Calculated properties

(-111)-oriented monoclinic HfO₂ after surface hydroxylation (2.3 × 10¹⁴ terminal and 2.3 × 10¹⁴ bridging OH groups/cm²), C atom (bonded to 2 H, N and C) of intact adsorbed HNEtMe, surface coverage 0.76 nm⁻² by PBEsol ΔSCF on r²SCAN+rVV10 geometries (remark: not checked against measurements) => core-level C 1s binding-energy shift (relative to C bonded to 2 H, N and C in gaseous HNEtMe) -0.52 eV
amorphous HfO2 on monolayer WSe2, Hf atom (bonded to 5 O at 2.00 to 2.08 Å and 1 H at 2.20 Å; bonded to the added H; 3.4 Å into the amorphous HfO2 from the interface) at an O vacancy with added H (charge +1; 1.9 Å into the amorphous HfO2 from the interface) in a stack by PBEsol ΔSCF on HSE06+D3(BJ) geometries (remark: atoms' shifts narrowly missed their lab check; one small model of the interface; the frozen core made Hf's shifts 21% too large in test molecules) => core-level shift (CLS) of Hf 4f from its mean binding energy inside the pristine (defect-free) amorphous HfO₂ 0.10 eV, initial-state term of the Hf 4f XPS chemical shift, measured from the mean peak position within the amorphous HfO₂ layer of the model without the defect 0.13 eV, final-state contribution to the Hf 4f core-level shift relative to the mean line inside defect-free amorphous HfO₂ -0.03 eV
oxygen vacancy in amorphous indium–silicon oxide (In:Si atomic ratio 14:1), site-averaged by DD-PBE0 (remark: a learned potential made the glass; not checked against measurements) => lowest single-hop barrier, charge +2, vacancy moving 0.54 eV
gaseous SbCl3(PMe3)⁺, doublet, in loosely held pieces, cation of: trichloro(trimethylphosphine)antimony by ωB97X-D3(BJ) => Hirshfeld atomic charge of Sb 0.59 e, per-atom Cl Hirshfeld charge -0.12 e, Hirshfeld spin on Sb 0.01, unpaired spin population on each chlorine from Hirshfeld analysis 0.03
a-In–Ga–Zn–O with cation ratio In:Ga:Zn = 5:1:3, O atom (bonded to 1 In and 3 Zn; 2.42 Å from the defect) at an O vacancy holding two H (charge 0; as two H on metals; the missing O was bonded to 2 In, 1 Ga and 1 Zn; nearest metals Zn at 2.1 Å, Ga at 2.1 Å, In at 2.2 Å, In at 2.3 Å and In at 3.4 Å) by r2SCAN (remark: not checked against measurements; a learned potential made the glass; with the core hole its sign may differ) => O 1s XPS binding energy shift (initial-state approximation) referenced to the mean of all O sites in the defect-free film 0.01 eV, O 1s BE shift (initial state only, same atom, defective minus pristine) -0.14 eV
a-In–Ga–Zn–O with cation ratio In:Ga:Zn = 3:2:1, O atom (neighbours Ga at 1.90 Å (which has 4 O), Ga at 1.95 Å (5 O), In at 2.07 Å (6 O)), defect-free quenched configuration #3, spectral broadening 1 eV, measured ZnO peak used as the energy calibration standard by r²SCAN with half a core hole (remark: not checked against measurements; a learned potential made the glass) => peak absorption cross section at the oxygen K edge (1st peak out of 4) 0.87 Mb, cross section at the 2nd of 4 maxima in the O K-edge NEXAFS 0.98 Mb, oxygen K-edge X-ray absorption cross section at peak 3 of 4 0.97 Mb, O K-edge absorption cross section at the 4th of 4 peaks 0.64 Mb
C-type Y₂O₃, Sn_Y defect, yttrium site having 6 oxygen neighbours, mean distance 2.28 Å, excess of spin-up over spin-down worth 0 μB at charge -1 and 1 μB at charge -2 by r2SCAN (remark: one charge is never the lowest (negative U); the host also self-traps holes; such values missed their lab check) => free-to-bound emission linewidth at 0 K (hole capture in charge state -2) 0.46 eV
amorphous In-Ga-Zn oxide (In:Ga:Zn = 1:1:2), O atom (bonded to 2 Ga and 1 Zn; 1.82 Å from the defect) at interstitial H (charge -1; as a hydroxyl; nearest metals Zn at 2.5 Å, Ga at 2.5 Å, Zn at 2.6 Å, Ga at 2.7 Å and Zn at 2.8 Å) by LAK on r²SCAN geometries (remark: such values missed their lab check; a learned potential made the glass; metals trap two of the electrons, and in HSE06 such forms are almost never as stable as charge +1; includes a lasting rearrangement of the glass) => NQCC C_Q for ¹⁷O 4.59 MHz